CsReF6 (R-3, rhombohedral)
functional: r2SCAN and HSE06
ε_inf: 2.20
ε_ionic: 2.66
refractive index: 1.48
birefringence magnitude: 0.023
reflectance in the transparent region below the gap: 0.038
electronic polarizability α_e: 9.77 Å³ per formula unit

LiNdTiO4 (P4/nmm, tetragonal)
functional: DFT-HSE06
ε_inf: 4.19
refractive index: 2.05
birefringence magnitude: 0.042
reflectance in the transparent region below the gap: 0.118
electronic polarizability α_e: 10.3 Å³ per formula unit